Computed values

HSE06 predicts that a Ti vacancy in a stack of monoclinic HfO2(001) between Ti3AlC(001) electrodes (in the electrode's outer plane at interface 1, at a site bonded to 4 Al + 1 C + 1 O, 7.5×10¹³ per cm²) (remark: one site in one model; includes another atom's leaving its site; another form of the defect shifts it differently; run without spin; only its sign was checked against measurements) has an electron Schottky barrier shift (positive if the effective work function rises) of 0.03 eV. HSE06 gives Si on Al's site in a stack of amorphous Al2O3 between Ru(0001) electrodes (2.4 Å from the electrode's outer plane at interface 1, at a site bonded to 3 O + 2 Ru, 10.5×10¹³ per cm²) (remark: one site in one model; run without spin; only its sign was checked against measurements) an electron Schottky barrier shift (positive if the effective work function rises) of -0.28 eV. r2SCAN gives interstitial H in a stack of monoclinic HfO2(010) between TiN(001) electrodes (4.2 Å from the electrode's outer plane at interface 1, in the monoclinic HfO2, 9.4×10¹³ per cm²) (remark: one site in one model; includes another atom's leaving its site; includes a wider rearrangement of the stack; only its sign was checked against measurements) an electron Schottky barrier shift (positive if the effective work function rises) of 0.28 eV. r2SCAN predicts that an O vacancy in an Ru(0001)-electrode stack of amorphous SiO$_{2}$ holding 1.1 more O per nm² (3.8 Å from the electrode's outer plane at interface 1, in the amorphous SiO2, at a site bonded to 2 Si, 10.5×10¹³ per cm²) (remark: one site in one model; only its sign was checked against measurements) has an electron Schottky barrier shift (positive if the effective work function rises) of 0.04 eV. r2SCAN gives oxygen vacancy in TiN(001)/a-SiO$_{2}$/TiN(001) stack with oxygen content raised by 1.7 atoms per nm² (3.9 Å from the electrode's outer plane at interface 1, in the amorphous SiO2, at a site bonded to 2 Si, 8.6×10¹³ per cm²) (remark: one site in one model; only its sign was checked against measurements) an electron Schottky barrier shift (positive if the effective work function rises) of -0.04 eV. r2SCAN predicts that Al on Pt's site in a stack of monoclinic HfO2(010) between Pt(111) electrodes (in the electrode's outer plane at interface 1, at a site bonded to 1 O + 9 Pt, 9.4×10¹³ per cm²) (remark: one site in one model; only its sign was checked against measurements) has an electron Schottky barrier shift (positive if the effective work function rises) of -0.02 eV. r2SCAN gives Mg on Hf's site in a stack of monoclinic HfO2(010) between Mo(110) electrodes with 5.6 more O per nm² (3.2 Å from the electrode's outer plane at interface 1, in the monoclinic HfO2, at a site bonded to 7 O, 9.4×10¹³ per cm²) (remark: one site in one model; only its sign was checked against measurements) an electron Schottky barrier shift (positive if the effective work function rises) of 0.43 eV. PBEsol predicts that substitutional Ti on the Hf site in the TiN(111)/orthorhombic Hf$_{0.5}$Zr$_{0.5}$O$_{2}$/TiN(111) stack with 5.6 extra O atoms per nm² (3.0 Å from the electrode's outer plane at interface 1, in the orthorhombic Hf0.5Zr0.5O2, at a site bonded to 7 O, 6.3×10¹³ per cm²) (remark: one site in one model; the oxide holds a little charge at the Fermi level; only its sign was checked against measurements) has an electron Schottky barrier shift (positive if the effective work function rises) of 0.07 eV. r2SCAN predicts that O on N's site in a stack of monoclinic ZrO2(010) between TiN(001) electrodes with 5.5 more O per nm² (4.3 Å inside the electrode from interface 1, at a site bonded to 6 Ti, 9.2×10¹³ per cm²) (remark: one site in one model; only its sign was checked against measurements) has an electron Schottky barrier shift (positive if the effective work function rises) of -0.02 eV. PBEsol predicts that an O vacancy in an W(110)-electrode stack of amorphous SiO$_{2}$ holding 1.8 more O per nm² (1.7 Å from the electrode's outer plane at interface 2, at a site bonded to 1 Si + 2 W, 8.8×10¹³ per cm²) (remark: one site in one model; includes a wider rearrangement of the stack; only its sign was checked against measurements) has an electron Schottky barrier shift (positive if the effective work function rises) of 0.09 eV. HSE06 gives O substituting for N in a stack of amorphous SiO$_{2}$ sandwiched between TaN(001) electrodes, with 4.0 nm⁻² of excess O (in the electrode's outer plane at interface 1, at a site bonded to 5 Ta, 8.0×10¹³ per cm²) (remark: one site in one model; only its sign was checked against measurements) an electron Schottky barrier shift (positive if the effective work function rises) of -0.06 eV. PBEsol gives the Al site occupied by La in a stack of amorphous Al$_{2}$O$_{3}$ between two W(110) contacts with an extra 6.2 O per nm² (2.9 Å from the electrode's outer plane at interface 1, at a site bonded to 4 O, 8.8×10¹³ per cm²) (remark: one site in one model; includes a wider rearrangement of the stack; only its sign was checked against measurements) an electron Schottky barrier shift (positive if the effective work function rises) of 0.25 eV.